At the PBE0-D3(BJ) on r2SCAN+rVV10 geometries level, one H2 molecule in non-crystalline ZrSiO4 (remark: not checked against measurements; a learned potential made the glass) shows a median activation energy of permeability for 5 model cells (peak of the lowest-barrier path across the glass, gas-phase reference) of 0.83 eV and a median diffusion barrier over 5 cells (highest point on the lowest-barrier path through the glass, relative to the lowest-energy site) of 0.99 eV.
According to r2SCAN on r2SCAN+rVV10 geometries, one H2 molecule in amorphous Y2Si2O7 (at one cell's bottleneck, in a ring of 2 Y, 3 Si and 5 O atoms, centred 1.72 Å from the nearest atom of the undisturbed glass, closest contact H to O 2.18 Å) (remark: not checked against measurements; a learned potential made the glass) has an energy barrier for permeation from the gas phase to the highest saddle point on the most favourable path through the glass of 1.23 eV and an activation energy for diffusion, from the most stable site to the top of the easiest path through the glass of 1.20 eV.
At the r2SCAN+rVV10 level, one Xe atom in non-crystalline GeSe2 (remark: not checked against measurements; a learned potential made the glass; in some cells what the saddle joins is unconfirmed, or counted from a lower form of the glass, or the top is approximate, as no saddle converged) shows a median activation energy of permeability for 5 model cells (peak of the lowest-barrier path across the glass, gas-phase reference) of 1.24 eV, an E_perm incl. ZPE (top of easiest path through the glass vs. free gas, median of 5 cells) of 1.25 eV, a median diffusion barrier over 5 cells (highest point on the lowest-barrier path through the glass, relative to the lowest-energy site) of 1.33 eV and a migration energy E_m including zero-point energy (highest point of the easiest path across the glass, relative to the most stable site, 5-cell median) of 1.33 eV.
According to r2SCAN on r2SCAN+rVV10 geometries, one Kr atom in non-crystalline Sc2O3 (remark: not checked against measurements; a learned potential made the glass; in some cells a lower path may be missing, or counted from a lower form of the glass, or one of the path's saddles is unconfirmed, so the barrier may be too low) has a median activation energy of permeability for 5 model cells (peak of the lowest-barrier path across the glass, gas-phase reference) of 6.25 eV and a median diffusion barrier over 5 cells (highest point on the lowest-barrier path through the glass, relative to the lowest-energy site) of 3.04 eV.
According to PBE0-D3(BJ) on r2SCAN+rVV10 geometries, one triplet O2 molecule in non-crystalline Zr2Al2O7 (remark: not checked against measurements; a learned potential made the glass; the search can miss sites where the gas takes an electron or reacts; for the intact gas, which may also react with the glass; may be too low, as a cell with no path isn't counted; in some cells the gas is partly an ion, which semilocal DFT favours, or some of the gas's spin passes to the glass, or a lower path may be missing) has a median activation energy of permeability for 3 model cells (peak of the lowest-barrier path across the glass, gas-phase reference) of 4.61 eV and a median diffusion barrier over 3 cells (highest point on the lowest-barrier path through the glass, relative to the lowest-energy site) of 3.63 eV.
At the r2SCAN+rVV10 level, one N2 molecule in amorphous SiOₓ with x = 1.5 (modelled as Si44O66) (at one cell's bottleneck, in a ring of 10 Si and 9 O atoms, centred 2.48 Å from the nearest atom of the undisturbed glass, closest contact N to O 2.71 Å) (remark: not checked against measurements; the glass is a bond-switching model) shows an energy barrier for permeation from the gas phase to the highest saddle point on the most favourable path through the glass of 0.14 eV, an activation energy for diffusion, from the most stable site to the top of the easiest path through the glass of 0.41 eV and a ZPE correction to the permeation barrier of 0.04 eV.
According to r2SCAN+rVV10, one N2 molecule in non-crystalline WO3 (closest guest–host pair N···O at 3.12 Å, in one cell's bottleneck centred 3.34 Å from the nearest atom of the glass without the guest) (remark: not checked against measurements; a learned potential made the glass; its cells are open ones, with large voids; the gas only turns or shifts at the saddle; the barrier is only a lower bound for its path; a lower path may be missing) has an energy barrier for permeation from the gas phase to the highest saddle point on the most favourable path through the glass of -0.15 eV, an activation energy for diffusion, from the most stable site to the top of the easiest path through the glass of 0.24 eV and a ZPE correction to the permeation barrier of 0.01 eV.
At the r2SCAN on r2SCAN+rVV10 geometries level, one NO molecule in standard-density a-SiO2 network prepared by the bond-switch technique (at one cell's bottleneck, in a ring of 7 Si and 7 O atoms, centred 2.33 Å from the nearest atom of the undisturbed glass, closest contact N to O 2.56 Å) (remark: not checked against measurements; the glass is a bond-switching model; the search can miss sites where the gas takes an electron or reacts) shows an energy barrier for permeation from the gas phase to the highest saddle point on the most favourable path through the glass of 0.64 eV and an activation energy for diffusion, from the most stable site to the top of the easiest path through the glass of 0.76 eV.
According to PBE0-D3(BJ) on r2SCAN+rVV10 geometries, one N2 molecule in non-crystalline Nb2O5 (at one cell's bottleneck, in a ring of 5 Nb and 5 O atoms, centred 1.98 Å from the nearest atom of the undisturbed glass, closest contact N to O 2.29 Å) (remark: not checked against measurements; a learned potential made the glass; bonds of the glass change) has an energy barrier for permeation from the gas phase to the highest saddle point on the most favourable path through the glass of 2.90 eV and an activation energy for diffusion, from the most stable site to the top of the easiest path through the glass of 2.78 eV.
At the r2SCAN on r2SCAN+rVV10 geometries level, one Ne atom in non-crystalline La2Si2O7 (at one cell's bottleneck, in a ring of 3 La, 2 Si and 5 O atoms, centred 1.39 Å from the nearest atom of the undisturbed glass, closest contact Ne to O 2.40 Å) (remark: not checked against measurements; a learned potential made the glass; bonds of the glass change; the energy may include a settling of the glass; the top is approximate, as no saddle converged) shows an energy barrier for permeation from the gas phase to the highest saddle point on the most favourable path through the glass of 1.67 eV and an activation energy for diffusion, from the most stable site to the top of the easiest path through the glass of 1.52 eV.
At the PBE0-D3(BJ) on r2SCAN+rVV10 geometries level, one Kr atom in non-crystalline Ga2O3 (at one cell's bottleneck, in a ring of 6 Ga and 6 O atoms, centred 1.16 Å from the nearest atom of the undisturbed glass, closest contact Kr to O 2.64 Å) (remark: not checked against measurements; a learned potential made the glass; bonds of the glass change; a lower path may be missing) shows an energy barrier for permeation from the gas phase to the highest saddle point on the most favourable path through the glass of 5.69 eV and an activation energy for diffusion, from the most stable site to the top of the easiest path through the glass of 5.17 eV.
At the PBE0-D3(BJ) on r2SCAN+rVV10 geometries level, one He atom in non-crystalline GeSe (remark: not checked against measurements; a learned potential made the glass) shows a median activation energy of permeability for 5 model cells (peak of the lowest-barrier path across the glass, gas-phase reference) of 0.62 eV and a median diffusion barrier over 5 cells (highest point on the lowest-barrier path through the glass, relative to the lowest-energy site) of 0.57 eV.